Simulation summary

* ruthenium gallium germanide Ru3GaGe2 in P4/mmm: r2SCAN shear modulus 80 GPa, Young's modulus 215 GPa
* aluminum ruthenium oxide AlRuO4 in P-42_1m: r2SCAN shear modulus 115 GPa, Young's modulus 298 GPa